Calculated properties

We ran TASK on r2SCAN geometries on InAlP₂ (P-4m2) doped with tin to 6.8×10²⁰ cm⁻³ (6.25% of the aluminum sites) (non-SOC calculation, ordered alloy host at its undoped r2SCAN lattice constants, periodic neutral impurity array) (remark: not checked against measurements) and found that its calculated mean energy of the minority-spin Sn s level in the gap (above the valence band edge) is 2.50 eV, its calculated bottom of the minority-spin Sn s level in the gap (above the valence band edge) is 2.39 eV, its calculated top of the minority-spin Sn s level in the gap (above the valence band edge) is 2.58 eV, its filling of the minority-spin Sn s level in the gap is 0.0 % and its share on Sn of the minority-spin Sn s level in the gap is 29 %.

When an ordered monolayer of the thiol C7H8S (R-SH → RS* + ½ H2, R = benzyl) on bare (110)-oriented RuAl surface (surface density 3.99 molecules per nm², 2 in each cell) is calculated with optB88-vdW on rev-vdW-DF2 geometries (remark: this kind of calculation missed its lab check; r2SCAN+rVV10's magnetism here may be an artefact; such changes were mostly too negative; noisy by about 0.05 eV), the change in work function on coating is -1.06 eV.

When the reaction Si-O + H2S → Si-SH + H-O of one molecule with one Si-O bond in BPSG (Si₂₈B₆P₄O₇₅ model, Si:B:P = 14:3:2) (scissile bond 1.66 Å, one site picked for a low-lying TS, Si reaction center bound to 4 O, departing O bound to 1 P and 1 Si at 123° from the scissile bond) is calculated with transition-state theory on r2SCAN+rVV10 (remark: not checked against measurements; the glass is a bond-switching model; other bonds change too; may be several orders of magnitude too high; no tunnelling or back reaction), the log10 of the rate constant in s⁻¹ (once the molecule is beside the bond, 25 °C) is -8.6.

We ran B2GP-PLYP-D3(BJ)//ωB97X-D3(BJ) on gas-phase DEA of NbF₅·py with loss of a neutral fluorine atom to give [NbF₄·py]⁻ (py: pyridine) (remark: not checked against measurements) and found that its thermochemical threshold energy at 0 K is 4.29 eV.

When the aluminum-aluminum pair (AlSi–AlSi) in zircon (ZrSiO₄) (charge -1, spin 1/2, about Cs symmetry, nucleus: Al with 4 O at 1.70 to 1.81 Å, part of the defect, 1.81 Å from the atom with the most spin) is calculated with r2SCAN on HSE06 geometries (remark: this charge is never the stable one; the isotropic part lacks core polarization), the isotropic ²⁷Al hyperfine coupling a is -21.6 MHz and the axial ²⁷Al hyperfine coupling b (A∥ = a + 2b) is 1.03 MHz.

When tetragonal (P4mm) BaTiO₃(001) sandwiched between short-circuited Cr(001) electrodes (16 cation planes thick, ending in TiO2 below and BaO above, bcc Cr strained to fit the film, abrupt single-domain model, polarized away from the top interface, planes counted from the interface that the polarization points away from) is calculated with r2SCAN+rVV10 (remark: not checked against measurements), the out-of-plane polar cation-anion offset in cation plane 1 is 0.61 Å, the out-of-plane polar cation-anion offset in cation plane 2 is 0.27 Å, the out-of-plane polar cation-anion offset in cation plane 3 is 0.21 Å, the out-of-plane polar cation-anion offset in cation plane 4 is 0.20 Å, the out-of-plane polar cation-anion offset in cation plane 5 is 0.16 Å and the out-of-plane polar cation-anion offset in cation plane 6 is 0.17 Å.

When an ordered monolayer of the alcohol C18H38O (R-OH → RO* + ½ H2, R = octadecyl) on bare Al(111) (3.63 molecules per nm², 1 per cell) is calculated with optB88-vdW on rev-vdW-DF2 geometries (remark: this kind of calculation missed its lab check; such changes were mostly too negative; noisy by about 0.05 eV; a thicker slab binds a little more weakly), the change in work function on coating is -1.43 eV.

We ran r2SCAN on HSE06 geometries on a germanium-on-lanthanum substitution (GeLa) in A-type La₂O₃ (charge -2, spin 1/2, about C1 symmetry, nucleus: Ge with 2 O at 1.94 to 1.98 Å and 1 La at 3.25 Å, part of the defect and with the most spin) (remark: this charge is never the stable one; the isotropic part lacks core polarization) and found that its isotropic ⁷³Ge hyperfine coupling a is 38.0 MHz and its axial ⁷³Ge hyperfine coupling b (A∥ = a + 2b) is -26.5 MHz.

We ran LAK on r2SCAN geometries on an O atom (bonded to 1 Ga and 2 Zn; to 1 Ga and 3 Zn without the defect; 2.84 Å from the defect) at interstitial H (charge +1; as a hydroxyl; nearest metals Zn at 2.3 Å, Zn at 2.6 Å, In at 2.7 Å, Ga at 2.7 Å and Zn at 2.7 Å) in InGaZnO₄ (amorphous, quench rate = 270 K/ps) (remark: such values missed their lab check; a learned potential made the glass) and found that its quadrupole coupling C_Q of ¹⁷O is -4.21 MHz.

We ran ωB97M-V/SMD//B3LYP-D4 on the first transition state in the aqueous oxidation of the Ge-Si bond of Ge(OH)3-SiH3 (a cluster model of SiGe) by peracetic acid (3 further explicit waters, etchant at 1 mol/L, multistep oxidation; at this point: Si-O forms, Ge-Si breaks and 3 H transfers) and found that its Ge-Si Wiberg bond order (bond to the leaving group) is 0.81, its intrinsic atomic orbital charge on the central Ge is 1.26 e and its intrinsic atomic orbital charge on the leaving Si is 0.55 e.

When the gas-phase ligand exchange NbCl5 + Ga(CH3)3 → Nb(CH3)Cl4 + Ga(CH3)2Cl is calculated with collision theory for hard spheres 5 Å across (remark: not checked against measurements; no saddle was found, and the real rate may be far lower), the log10 of an upper bound on the rate constant in cm³ molecule⁻¹ s⁻¹ (100 °C, high-pressure limit) is -9.6, the log10 of an upper bound on the rate constant in cm³ molecule⁻¹ s⁻¹ (200 °C, high-pressure limit) is -9.6, the log10 of an upper bound on the rate constant in cm³ molecule⁻¹ s⁻¹ (300 °C, high-pressure limit) is -9.5 and the log10 of an upper bound on the rate constant in cm³ molecule⁻¹ s⁻¹ (400 °C, high-pressure limit) is -9.5.

When the reaction HCHO* → CH2* + O* on Ir(111) precovered with 2.5 Me-amd per nm² (1.61 nm² cell, Me-amd: N,N'-dimethylacetamidinate) is calculated with rev-vdW-DF2, the C-O distance in the transition state (breaking bond) is 2.19 Å, the magnitude of the transition state's imaginary frequency (rigid slab) is 335 cm-1, the net Bader charge on the adsorbate in the transition state is -0.80 e and the zero-point correction to the forward barrier is -0.07 eV.

When TaCl₅* → TaCl₄* + Cl* on Si-terminated TaSi₂(10-12) with 11.8 Si/nm² preadsorbed (lateral cell area: 1.53 nm²) is calculated with optB88-vdW//rev-vdW-DF2 (remark: the same calculation in rev-vdW-DF2 missed its lab check on clean surfaces' barriers; a ligand has nearly left the adsorbed molecule), the activation barrier from the adsorbed reactant is 0.04 eV.

When the gas-phase dissociative electron attachment e⁻ + ScH(NMe2)2 → ScH(NMe2)⁻ + NMe2 is calculated with CCSD(T)//ωB97X-D3(BJ) (remark: not checked against measurements; spin-contaminated), the thermochemical threshold energy at 0 K is 3.29 eV.

We ran LAK on r2SCAN geometries on a Zn atom (neighbours O at 1.90, 1.92, 2.00 and 2.13 Å; nearest metal Zn at 2.78 Å; 2.34 Å from the defect) at an O vacancy (charge +2; the missing O was bonded to 1 Ga and 2 Zn; nearest metals Zn at 2.3 Å, Zn at 2.4 Å, Ga at 2.5 Å, Zn at 2.9 Å and Ga at 3.0 Å) in amorphous In-Ga-Zn-O (In:Ga:Zn = 1:3:6) (remark: such values missed their lab check; a learned potential made the glass; the sign means little, as η is near 1) and found that its quadrupole coupling C_Q of ⁶⁷Zn is 28.5 MHz and its field-gradient asymmetry η is 1.

When a surface Hf atom (bonded to 6 O, and to N of the adsorbate; 3.2 Å below the adsorbate-free surface's top heavy atom) beside intact adsorbed MeNH2 on amorphous HfO2 with 6.7 OH per nm² (coverage 0.84 per nm²) is calculated with HSE06 ΔSCF on r2SCAN+rVV10 geometries (remark: its lab check passed, but had no case like this; one small patch, and a learned potential made the glass; its calibration, in a metal, may not carry over; less sure for a transition metal in a compound), the core-level Hf 4f7/2 binding energy (from the vacuum level of the adsorbate-free surface, calibrated to one measured line) is 20.72 eV.